InGaZnO₄ (amorphous, quench rate = 3 K/ps), In atom (bonded to 6 O at 2.11 to 2.39 Å), quenched structure 7, no defects
functional: r2SCAN with semicore states
remark: such values missed their lab check, which had only other elements; a learned potential made the glass
¹¹⁵In quadrupole coupling C_Q (eQV_zz/h): 263 MHz